crystal & space group & case & theory & remark & result \\
\hline
orthorhombic NiGe & Pnma & - & GGA-PBEsol & - & density of states within about 0.2 eV of the Fermi energy 0.275 states/eV per atom \\
Ta2NbGe6 & C222 & (001) surface, 20.4 Å film & r²SCAN & - & density of states within about 0.2 eV of the Fermi energy 0.533 states/eV per atom \\
GeSSe & P3m1 & freestanding sheet, layer number N = 1 & MACE-MPA-0+D3(BJ) (machine-learned potential) & - & cleaving energy 0.47 J/m² \\
NiPdGeSi & Pmc2$_1$ & - & PET-OMat-S (machine-learned potential) & without LO-TO splitting & maximum zone-center phonon frequency (no LO-TO splitting) 346 1/cm \\
CoFeLi$_2$P$_2$ & P$\bar{4}$m2 & sodium at the lithium position (Na$_{Li}$), 1/8 substitution & SevenNet-l3i5 (machine-learned potential) & - & substitution energy 0.69 eV \\
rutile-type ZrO$_2$ & - & (001) face, 9.7-Å-thick slab & GGA-PBE & - & ionization potential 5.80 eV \\
MgTi & Pm$\bar{3}$m & (110) face, 9.4-Å-thick slab & GGA-PBEsol & - & avg. NN distance r$_{NN}$ 2.753 Å; height difference between the highest and lowest nuclei in the film 8.694 Å; shortest interatomic distance 2.631 Å \\
VCrSe$_2$Te$_2$ & P$\bar{6}$m2 & neutral tellurium on the chromium site (Te$_{Cr}$), supercell size: 24 atoms & rev-vdW-DF2 & - & average outward breathing displacement of the defect's nearest neighbours 0.214 Å; greatest distance moved by any host atom 0.216 Å \\
SnPbSe$_2$ & R$\bar{3}$m & (11$\bar{2}$0) face, 4.3-Å-thick slab & revTPSS & - & theoretical minimum direct band gap 1.488 eV \\
GeCr$_2$SiTe$_6$ & R3 & freestanding sheet, layer number N = 1 & MACE-MPA-0+D3(BJ) (machine-learned potential) & - & formation energy from the elements -0.07 eV atom⁻¹ \\
As$_4$Se$_5$S & - & freestanding sheet & GGA-PBE & - & avg. NN distance r$_{NN}$ 2.389 Å; out-of-plane distance between the outermost atoms 2.877 Å; b 11.86 Å; average distance from S to its 2 nearest neighbors 2.311 Å; average distance from Se to its 2 nearest neighbors 2.440 Å \\
IrO$_2$ & - & (100)-cut slab, thickness of about 11 Å, with substitution of the outermost O by S & GGA-PBEsol & - & density of states within about 0.2 eV of the Fermi energy 0.611 states/eV per atom \\
TiSiC$_2$ & P6$_3$mc & (10$\bar{1}$0) face, 8.4-Å-thick slab & GGA-PBE & doubtful: it includes the strain energy of another functional's geometry & surface energy γ 1.86 J/m² \\
Cd$_3$Th & P6$_3$/mmc & (0001) face, 7.3-Å-thick slab & r2SCAN+SOC & doubtful: it includes the strain energy of another functional's geometry & surface energy γ 1.03 J/m² \\
Sc3InGa2N6 & C2/m & - & r²SCAN & doubtful & hole conductivity effective mass (directional harmonic mean) 0.610 m0 \\
MoWN$_2$ & P$\bar{6}$m2 & oxygen at the nitrogen position (O$_{N}$), +1% equibiaxial strain parallel to (0001), O doping level 25% & PW91 & - & density of states within about 0.4 eV of the Fermi energy 0.585 states/eV per atom \\
B2NP & R3m & (11-20) surface, 7.3 Å film & GGA-PBEsol & - & conduction band minimum below the vacuum level 4.93 eV \\
SnSiO$_4$ & I4$_1$/amd & neutral silicon on the tin site (Si$_{Sn}$), 36 atoms per supercell, pure elements as reference & LDA & - & E$_f$ -0.47 eV \\
TiIrO4 & Cmmm & - & GGA-PBEsol & - & lattice parameter a 6.406 Å; b 6.441 Å; c 3.060 Å; calculated density 7.998 g/cc; avg. NN distance r$_{NN}$ 1.967 Å; shortest interatomic distance 1.963 Å \\
GeSiO$_4$ & Cmmm & (100) face, 6.1-Å-thick slab & rigid-ion Morse (force field) & - & surface energy γ 1.80 J/m² \\
monoclinic GaAlO$_3$ & - & (100) face, 17.7-Å-thick slab & SevenNet-l3i5+D3(BJ) (machine-learned potential) & - & surface energy γ 0.72 J/m² \\
CuAu-I ordered GaInAs$_2$ & - & neutral interstitial lithium (Li$_{i}$), 32 atoms per supercell, pure elements as reference & revPBE & doubtful: it includes the strain energy of another functional's geometry & E$_f$ 0.44 eV \\
Zn$_3$SeTe$_2$ & P3m1 & (11$\bar{2}$0) face, 6.4-Å-thick slab & GGA-PBE & - & conduction band minimum below the vacuum level 3.63 eV \\
CoAuSi2 & Pmc21 & - & GGA-PBE & - & lattice parameter a 3.484 Å; b 6.049 Å; c 5.458 Å; calculated density 9.011 g/cc; avg. NN distance r$_{NN}$ 2.330 Å; shortest interatomic distance 2.274 Å \\